DFT results

Task: estimate the r2SCAN+rVV10 with HSE06 band edges result for tetragonal Hf$_3$Si$_2$(100)/cubic ZnS(110) (remark: this method failed a lab check: a barrier's change between two metals on one substrate).
Answer: E$_c$ − E$_F$ at the interface 1.35 eV and E$_F$ − E$_v$ at the interface 2.05 eV

Q: What does r2SCAN+rVV10 give for cubic BaSe(100)/tetragonal BaTiO$_3$(100)?
A: The W$_{sep}$ is 0.665 J m-2, the shortest interatomic distance across the interface is 2.69 Å and the interface dipole is -0.566 eV.

Q: What does HSE06 + SOC give for Si0.78125Ge0.21875/Si0.5Ge0.4375Sn0.0625 on Si0.75Ge0.25(001)?
A: The CBO (second layer − the first layer) is 0.108 eV, the VBO (first layer − the second layer) is -0.413 eV, the calculated band gap of the first layer is 1.02 eV and the calculated band gap of the second layer is 0.719 eV.

Q: What does DFT (r2SCAN) give for Ti3Si (space group Pnma)?
A: The maximum local moment m$_{max}$ is 0.48 μB, the μ_0M_s is 0.00 T, the absolute spin polarisation at the Fermi level is 0.00 % and the magnetic energy difference ΔE = E$_{other}$ − E$_{FM}$ (lowest-energy other order) is -7 meV per magnetic atom.

Task: estimate the r2SCAN+rVV10 with HSE06 band edges result for C2/c Pd5B2(11-1) on Pm-3m BaSnO3(110) (remark: this method failed a lab check: a barrier's change between two metals on one substrate).
Answer: E$_c$ − E$_F$ at the interface -0.406 eV and E$_F$ − E$_v$ at the interface 2.99 eV

Q: What does DFT (r2SCAN) give for intermetallic TiNi$_4$PtAl$_2$ (space group #139)?
A: The total magnetic moment per atom is 0.00 Bohr magnetons per atom.

Task: estimate the r2SCAN+rVV10 with HSE06 band edges result for Pnna BiTaO4(010) on Pnma LaFeO3(110).
Answer: VBO (film − the substrate) -0.103 eV and CBO (film − the substrate) 0.452 eV

Task: estimate the r2SCAN+rVV10 with HSE06 band edges result for monoclinic ScTaO$_4$(110) on orthorhombic GdAlO$_3$(100) (remark: 4f levels left out).
Answer: VBO (film − the substrate) 0.614 eV and CBO (film − the substrate) -0.430 eV

Task: estimate the DFT (r2SCAN) result for Y$_2$B$_2$O (space group #166).
Answer: modulus of elasticity in shear 131 GPa and modulus of elasticity in tension 308 GPa

Task: estimate the r2SCAN+rVV10 with HSE06 band edges result for cubic Pt(110)/rhombohedral LaAlO$_3$(10$\bar{1}$4), lattice match 2 (remark: this method failed a lab check: a barrier's change between two metals on one substrate).
Answer: E$_c$ − E$_F$ at the interface 2.46 eV and E$_F$ − E$_v$ at the interface 2.79 eV

Q: What does r2SCAN+rVV10 with HSE06 band edges give for cubic NaCl(110) on orthorhombic GeSe(001), lattice match 2?
A: The VBO (film − the substrate) is -3.02 eV and the CBO (film − the substrate) is 2.34 eV.

Q: What does r2SCAN+rVV10 with HSE06 band edges give for R-3m CaCN2(01-12) on F-43m InSb(110)?
A: The VBO (film − the substrate) is -1.54 eV and the CBO (film − the substrate) is 3.22 eV.

Q: What does r2SCAN+rVV10 give for cubic ScPt$_3$(100)/cubic CuI(100) (remark: this method failed a lab check: work of separation)?
A: The W$_{sep}$ is 1.52 J m-2.

Q: What does r2SCAN+rVV10 with HSE06 band edges give for F-43m ZnSe(110) on F-43m ZnS(110)?
A: The VBO (film − the substrate) is 0.701 eV and the CBO (film − the substrate) is -0.361 eV.

When Re on GaAs is measured, the Schottky barrier for electrons is 0.87 eV (film, 1e+16 carriers per cm³, MOCVD-grown GaAs, metal deposited in UHV, I-V).
Q: What does r2SCAN with HSE06 band edges give for GaAs(110) with a Re overlayer (remark: this method failed a lab check: a barrier's change between two contacts on one III–V crystal; this method failed a lab check: a barrier's change between two nitrides or other such compounds on Si or Ge)?
A: The E$_c$ − E$_F$ at the interface is 0.387 eV and the E$_F$ − E$_v$ at the interface is 0.838 eV.

Task: estimate the r2SCAN+rVV10 with HSE06 band edges result for cubic Y$_3$Al$_5$O$_{12}$(110) on cubic BaSnO$_3$(110).
Answer: VBO (film − the substrate) -0.179 eV and CBO (film − the substrate) 3.48 eV

Q: What does r2SCAN+rVV10 give for the YOF(0001) (rhombohedral oxyfluoride type)–Ir(001) interface?
A: The equilibrium interfacial distance d$_0$ is 2.41 Å.

Task: estimate the r2SCAN+rVV10 result for Cr (space group #223).
Answer: interfacial adhesion work W$_{adh}$ with Zn(0001) at the r²SCAN+rVV10 level 3.86 J m-2 and r2SCAN+rVV10 wetting ratio with Zn(0001) 3.24

Task: estimate the r2SCAN+rVV10 with HSE06 band edges result for tetragonal YPO$_4$(100) on orthorhombic BaZnOS(110).
Answer: VBO (film − the substrate) -2.82 eV and CBO (film − the substrate) 1.67 eV

Q: What does r2SCAN+rVV10 give for cubic Ag(100)/cubic CuI(110) (remark: this method failed a lab check: work of separation)?
A: The W$_{sep}$ is 0.868 J m-2.

Task: estimate the r2SCAN+rVV10 with HSE06 band edges result for hexagonal Ru(10$\bar{1}$1)/cubic MgO(100), lattice match 2 (remark: this method failed a lab check: a barrier's change between two metals on one substrate).
Answer: E$_c$ − E$_F$ at the interface 3.47 eV and E$_F$ − E$_v$ at the interface 3.22 eV

Task: estimate the DFT (r2SCAN) result for Ti$_5$Ga$_2$N (titanium gallium nitride) (space group #139).
Answer: mass density 5.61 g/cm³, formation energy ΔE$_{cp}$ relative to the most competing phases 128 meV/atom, atomisation energy per atom 5.02 eV per atom and electronic DOS g(E$_F$) 0.47 per eV per atom

Q: What does r2SCAN+rVV10 give for monoclinic InTaO$_4$(010)/monoclinic Te$_2$O$_5$(001)?
A: The W$_{sep}$ is 1.16 J m-2, the shortest interatomic distance across the interface is 2.09 Å and the interface dipole is -0.378 eV.

Q: What does r2SCAN+rVV10 give for cubic MgAl$_2$O$_4$(110)/cubic CoAl$_2$O$_4$(110)?
A: The W$_{sep}$ is 4.80 J m-2, the shortest interatomic distance across the interface is 1.91 Å and the interface dipole is -1.02 eV.